{"compound": "gas-phase proton-transfer reaction Ta(CH3)3Cl2 + HI → Ta(CH3)3ClI + HCl", "method": "ωB97M-V//ωB97X-D3(BJ)", "remark": "this method missed its lab check on activation energies", "enthalpy of the singlet transition state relative to the separated reactants at 298 K [kJ mol⁻¹]": 63.8}
{"compound": "the gas-phase reaction Hf(CH3O)(MeCp)2(CH3) + Si(O)(OSiH3)2 → Hf(OSi(OSiH3)2(cyclo[C(CH3)CHCHCHCH]))(CH3O)(MeCp)(CH3)", "system": "second reactant: a molecular model of a silanone, which is an Si=O; surface modeled: silica", "method": "ωB97M-V//ωB97X-D3(BJ)", "remark": "not checked against measurements", "enthalpy of the singlet transition state relative to the separated reactants at 298 K [kJ mol⁻¹]": 6.0}
{"compound": "gas-phase proton-transfer reaction Ta(NH2)2I3 + NH3 → Ta(NH2)3I2 + HI", "method": "ωB97M-V//ωB97X-D3(BJ)", "remark": "this method missed its lab check on activation energies; the saddle lies below the separated products", "enthalpy of the singlet transition state relative to the separated reactants at 298 K [kJ mol⁻¹]": 18.7}
{"compound": "gas-phase abstraction reaction of ScCl3 with GeH3 to give ScCl2 and GeH3Cl", "method": "PBE0-D3(BJ)//ωB97X-D3(BJ)", "remark": "the same calculation in ωB97M-V missed its lab check on activation energies; the saddle lies below the separated products", "activation enthalpy at 298 K relative to the separated reactants on the doublet surface [kJ mol⁻¹]": 0.5}
{"compound": "gas-phase ligand exchange Cu(P(CH3)3)(acac) + BH3 → CuH(P(CH3)3) + BH2OC(CH3)(CHC(CH3)(O))", "system": "acac: acetylacetonate", "method": "PW6B95-D3(BJ)//ωB97X-D3(BJ)", "remark": "not checked against measurements", "enthalpy of the singlet transition state relative to the separated reactants at 298 K [kJ mol⁻¹]": 8.3}
{"compound": "the gas-phase ligand exchange NbI5 + SiH(CH3)3 → NbHI4 + SiI(CH3)3", "method": "r2SCAN-D4//ωB97X-D3(BJ)", "remark": "not checked against measurements", "enthalpy of the singlet transition state relative to the separated reactants at 298 K [kJ mol⁻¹]": 41.2}
{"compound": "exchange reaction NiCl2(g) + GeH4(g) → NiHCl(g) + GeH3Cl(g)", "method": "PW6B95-D3(BJ)//ωB97X-D3(BJ)", "remark": "not checked against measurements; the saddle lies below the separated products", "Δ‡H at 298 K (triplet PES, referenced to separated reactants) [kJ mol⁻¹]": 61.8}
{"compound": "gas-phase proton-transfer reaction RuF5 + H2O2 → Ru(OOH)F4 + HF", "method": "CCSD(T)//ωB97X-D3(BJ) (ωB97X-V for some structures)", "remark": "the same calculation in ωB97M-V missed its lab check on activation energies; its basis overbinds saddles with such heavy atoms, so the barrier is probably too low", "298 K activation enthalpy along the spin-quartet route from the free reactants [kJ mol⁻¹]": -9.8}
{"compound": "gas-phase proton-transfer reaction MoF6 + HBr → MoBrF5 + HF", "method": "CCSD(T)//ωB97X-D3(BJ)", "remark": "the same calculation in ωB97M-V missed its lab check on activation energies; part of the path wasn't followed, so the barrier may be higher; its basis overbinds saddles with such heavy atoms, so the barrier is probably too low", "enthalpy of the singlet transition state relative to the separated reactants at 298 K [kJ mol⁻¹]": 95.9}
{"compound": "gas-phase abstraction Rh(MeCp)(chd) + Cl → Rh(cyclo[C(CH2)CHCHCHCH])(chd) + HCl", "system": "chd: 1,3-cyclohexadiene", "method": "r2SCAN-D4//ωB97X-D3(BJ)", "remark": "the same calculation in ωB97M-V missed its lab check on activation energies; the saddle lies below the separated products; a lower saddle may exist", "activation enthalpy at 298 K relative to the separated reactants on the doublet surface [kJ mol⁻¹]": -105.3}
{"compound": "gas-phase abstraction Cu(Me-amd) + CH3 → Cu(CH3NC(CH3)NCH2) + CH4", "system": "Me-amd: N,N'-dimethylacetamidinate", "method": "PBE0-D3(BJ)//ωB97X-D3(BJ)", "remark": "the same calculation in ωB97M-V missed its lab check on activation energies", "activation enthalpy at 298 K relative to the separated reactants on the doublet surface [kJ mol⁻¹]": -51.1}
{"compound": "gas-phase protolysis Ni(EtCp)2 + HCOOH → Ni(EtCp)(HCOO) + EtCpH", "system": "EtCpH: 1-ethylcyclopentadiene", "method": "PW6B95-D3(BJ)//ωB97X-D3(BJ)", "remark": "the same calculation in ωB97M-V missed its lab check on activation energies", "Δ‡H at 298 K (triplet PES, referenced to separated reactants) [kJ mol⁻¹]": 66.7}
{"compound": "gas-phase protolysis MoO2(acac)2 + HN(CH3)2 → MoO2(N(CH3)2)(acac) + Hacac", "system": "Hacac: acetylacetone (enol), acac: acetylacetonate", "method": "PW6B95-D3(BJ)//ωB97X-D3(BJ)", "remark": "the same calculation in ωB97M-V missed its lab check on activation energies; the saddle lies below the separated products", "enthalpy of the singlet transition state relative to the separated reactants at 298 K [kJ mol⁻¹]": 11.5}
{"compound": "the gas-phase abstraction Sb(N(CH3)2)3 + NH2 → Sb(CH3NCH2)(N(CH3)2)2 + NH3", "method": "PW6B95-D3(BJ)//ωB97X-D3(BJ)", "remark": "the same calculation in ωB97M-V missed its lab check on activation energies", "activation enthalpy at 298 K relative to the separated reactants on the doublet surface [kJ mol⁻¹]": -2.7}
{"compound": "Ir(CH2CHCH2)(CO)3 + HI → IrH(CH2CHCH2)I(CO)3 (gas phase, oxidative addition)", "method": "PW6B95-D3(BJ)//ωB97X-D3(BJ)", "remark": "the same calculation in ωB97M-V missed its lab check on activation energies; part of the path wasn't followed, so the barrier may be higher", "enthalpy of the singlet transition state relative to the separated reactants at 298 K [kJ mol⁻¹]": 36.2}
{"compound": "the gas-phase protolysis Ni(CH2CHCH2)Cp + CH3CH2OH → Ni(CH2CHCH2)(CH3CH2O) + CpH", "method": "r2SCAN-D4//ωB97X-D3(BJ)", "remark": "the same calculation in ωB97M-V missed its lab check on activation energies; the saddle lies below the separated products", "enthalpy of the singlet transition state relative to the separated reactants at 298 K [kJ mol⁻¹]": 65.4}